Calculated properties

* AlN (aluminum nitride), Zr–O complex (Zr_{Al}–O_{N}), charge +1, spin 1/2, about Cs symmetry, nucleus: N with 3 Al at 1.87 to 1.88 Å and 1 Zr at 2.21 Å, 2.21 Å from the atom with the most spin: r²SCAN on HSE06 geometries ¹⁴N NQCC 0.34 MHz, spin density integrated over the atom's Voronoi cell 0.056 electrons